DFT results

formula, symmetry, method, theoretical electronic band gap [eV]
CoZn2Sn, "P42/mnm, tetragonal", hybrid DFT (HSE06), 0.00
Ga7Al4As11, "R3m, rhombohedral", hybrid DFT (HSE06), 1.60